{"formula": "NbLi₈O₆", "sg": "#2", "xc": "r²SCAN", "mean spins with what they induce (Nb) [μB]": 0.99}
{"formula": "PuFeAl", "sg": "C2/m", "xc": "r²SCAN", "volume [Å³/atom]": 18.4}
{"formula": "BiGaZr₆", "sg": "#200", "xc": "r²SCAN", "states at the Fermi level [per eV per atom]": 0.88}
{"formula": "LaSrLiF₆", "sg": "#143", "xc": "r²SCAN", "hole mass (in the ab plane) [m_e]": 5.7, "hole mass (along c) [m_e]": 3.5}
{"formula": "Rh₆FeCr", "sg": "#123", "xc": "r²SCAN", "shear modulus [GPa]": 134, "Young's modulus [GPa]": 338, "Poisson ratio": 0.26, "density [g/cm³]": 11.1, "hydrostatic bulk modulus [GPa]": 238, "universal anisotropy index": 0.53}
{"formula": "K2Ag2SnSe4", "sg": "P2/c", "xc": "r2SCAN+rVV10", "field gradient Vzz (Ag) [×10²¹ V/m²]": -7.22, "field gradient's asymmetry (Ag)": 0.86, "field gradient Vzz (Sn) [×10²¹ V/m²]": -4.12, "field gradient's asymmetry (Sn)": 0.39}
{"formula": "Zn₃Rh₂Ti₂", "sg": "#12", "xc": "r²SCAN", "interband ε2 (0.5 eV)": 53, "interband ε2 (0.75 eV)": 38, "interband ε2 (1 eV)": 32, "interband ε2 (1.25 eV)": 25, "interband ε2 (1.5 eV)": 25, "interband ε2 (2 eV)": 23}
{"formula": "Ni₅SiTe₂", "sg": "#139", "xc": "r2SCAN+rVV10", "unscreened plasma energy of free electrons [eV]": 3.40, "least unscreened plasma energy over polarisations [eV]": 1.36, "lowest plasmon [eV]": 18.75, "plasmonic quality −ε1/ε2 at 633 nm": 0.26, "sunlight absorbed by an opaque piece [%]": 41, "daylight through a 10 nm film [%]": 25}